Computed values

| Compound | Symmetry | System | Method | Heat of formation [eV/atom] |
|---|---|---|---|---|
| cesium iron phosphide (CsFe2P2) | I4/mmm | spin polarisation off | DFT (PBE) | -0.52 |
| barium calcium aluminum silicide (Ba2CaAl2Si2) | Immm | - | DFT (PBE) | -0.37 |
| magnesium molybdenum boride (MgMo2B2) | P4/mbm | - | r2SCAN meta-GGA | -0.22 |
| cesium lead lanthanum fluoride (CsPb4LaF12) | C2 | - | r2SCAN meta-GGA | -3.01 |
| actinium rhodium boride (AcRh3B) | Pm-3m | - | r2SCAN meta-GGA | -0.65 |
| CdO4Rb2Si | C2221 | - | r2SCAN meta-GGA | -2.20 |
| indium antimonate | P-421m | - | r²SCAN+rVV10 | -1.78 |
| Cl3Na7O2 | I4/mmm | - | r2SCAN meta-GGA | -1.72 |
| indium phosphate | I41/amd | - | r2SCAN meta-GGA | -2.21 |
| B2BeS4 | I-4 | - | r2SCAN meta-GGA | -0.67 |
| zinc molybdenum sulfide (ZnMo6S8) | P1 | - | r2SCAN meta-GGA | -0.80 |
| N2SeZr2 | P-3m1 | - | r2SCAN meta-GGA | -1.88 |
| dysprosium iron nickel silicide (DyFeNiSi2) | I-4m2 | spin polarisation off | r2SCAN meta-GGA | -0.70 |
| intermetallic HoRuGa3 | Pm-3m | - | r2SCAN meta-GGA | -0.64 |
| B2La3N3Ni2 | I4/mmm | - | r2SCAN meta-GGA | -1.15 |
| Cu2BeI4 | I41/a | - | r²SCAN+rVV10 | -0.27 |
| lanthanum copper germanide (LaCuGe) | P63/mmc | - | r2SCAN meta-GGA | -0.74 |
| AcCaI3Te | P21/m | - | r²SCAN+rVV10 | -1.84 |
| NaLu3C | P-3m1 | - | r²SCAN+rVV10 | -0.24 |
| intermetallic Ni3Cu2Be4Zn2 | I4/mmm | - | r2SCAN meta-GGA | -0.29 |
| Be2GeSe4 | I-4 | - | r²SCAN+rVV10 | -0.63 |
| high-temperature tetragonal niobium oxyphosphate | - | - | DFT (PBEsol) | -2.54 |
| lanthanum rhodium germanide (LaRhGe) | Pmmn | - | r²SCAN+rVV10 | -0.94 |
| PaC | Pmm2 | - | r²SCAN+rVV10 | -0.27 |
| intermetallic ScPt2Sn | P63/mmc | - | r2SCAN meta-GGA | -1.01 |
| RhIrGa2 | Fm-3m | - | r2SCAN meta-GGA | -0.58 |
| zinc tantalum fluoride (ZnTaF7) | Imma | - | r2SCAN meta-GGA | -3.17 |
| tetragonal perovskite O3PbV | - | - | r²SCAN+U | -2.06 |
| FS26TlZn26 | P1 | - | r2SCAN meta-GGA | -0.98 |
| intermetallic Er3Pt2 | C2/m | - | r2SCAN meta-GGA | -1.19 |
| thallium metaphosphate | C2221 | - | r²SCAN+rVV10 | -1.99 |
| HfMoO10P2 | P4/n | - | r2SCAN meta-GGA | -2.59 |